PET-MAD-S 1.6 (machine-learned potential) predicts that Cl2 Po1 in Fm$\bar{3}$m has an energy relative to the P4/mmm phase of 163.2 meV/atom.

MACE-MPA-0 (machine-learned potential) predicts that CrCo in Pnma has an energy relative to the P4/mmm phase of 41.08 meV/atom.

RPA@r²SCAN predicts that LaSb in P63/mmc (remark: doubtful: it includes the strain energy of another functional's geometry) has an energy relative to the P4/mmm phase of -174.3 meV/atom.

PET-OMAD-S (machine-learned potential) gives intermetallic AuCu$_{2}$Al in F$\bar{4}$3m an energy relative to the P4/mmm phase of 9.34 meV/atom.

RPA@r²SCAN predicts that intermetallic MgNi$_{2}$Al in Fm$\bar{3}$m has an energy relative to the P4/mmm phase of 9.75 meV/atom.

rigid-ion Morse (force field) predicts that barium tin titanium oxide (Ba$_{2}$SnTiO$_{6}$) in Fm$\bar{3}$m has an energy relative to the P4/mmm phase of -2.90 meV/atom.

TPSS predicts that intermetallic LiBi in Pm$\bar{3}$m (remark: doubtful) has an energy relative to the P4/mmm phase of 5.87 meV/atom.

AM05 gives intermetallic Ti$_{4}$PdCu in Cmmm (remark: doubtful: it includes the strain energy of another functional's geometry) an energy relative to the P4/mmm phase of 3.23 meV/atom.

MEAM (force field) gives intermetallic CoNi in Pm$\bar{3}$m an energy relative to the P4/mmm phase of 133.3 meV/atom.

DFT (LDA) predicts that intermetallic AuSn in Pm$\bar{3}$m (remark: doubtful: it includes the strain energy of another functional's geometry) has an energy relative to the P4/mmm phase of -1.94 meV/atom.

vdW-DF-cx predicts that intermetallic Ag$_{7}$Cu in C2/m (remark: doubtful: it includes the strain energy of another functional's geometry) has an energy relative to the P4/mmm phase of 11.76 meV/atom.

WC predicts that intermetallic FeAu in Pm$\bar{3}$m (remark: not the ground state; doubtful: it includes the strain energy of another functional's geometry) has an energy relative to the P4/mmm phase of 77.92 meV/atom.

RPA@r²SCAN predicts that intermetallic Au$_{2}$CdZn in I4/mmm has an energy relative to the P4/mmm phase of 43.90 meV/atom.

WC gives Ta5Ni in Cmmm (remark: doubtful: it includes the strain energy of another functional's geometry) an energy relative to the P4/mmm phase of 18.04 meV/atom.

DFT (r2SCAN) predicts that intermetallic TiAg in I4$_{1}$/amd has an energy relative to the P4/mmm phase of -58.22 meV/atom, a polycrystalline Poisson's ratio ν (Hill average) of 0.326, a v$_{L}$ (polycrystal) of 4.768 km s⁻¹, a S-wave velocity of the polycrystalline material of 2.424 km s⁻¹ and a θ$_{D}$ from the mean sound velocity of 312.9 K.

hybrid DFT (HSE06) gives intermetallic VPd$_{2}$Au in Cmcm (remark: not the ground state; doubtful) an energy relative to the P4/mmm phase of -177.3 meV/atom.

r²SCAN+rVV10 predicts that Pb2HfNbO6 in I4mm (remark: doubtful: it includes the strain energy of another functional's geometry) has an energy relative to the P4/mmm phase of 2.41 meV/atom.

RPA@r²SCAN gives intermetallic Zr$_{2}$HgAl in Cmmm an energy relative to the P4/mmm phase of 24.52 meV/atom.

DFT (LDA) gives intermetallic USn in Pm$\bar{3}$m (remark: doubtful: it includes the strain energy of another functional's geometry) an energy relative to the P4/mmm phase of 228.5 meV/atom.

OFR2 predicts that intermetallic VCu$_{3}$ in P6$_{3}$/mmc (remark: not the ground state; doubtful: it includes the strain energy of another functional's geometry) has an energy relative to the P4/mmm phase of 130.0 meV/atom.

r²SCAN+rVV10 gives Pb2 S1 Te1 in C2/m (remark: doubtful: it includes the strain energy of another functional's geometry) an energy relative to the P4/mmm phase of -54.56 meV/atom.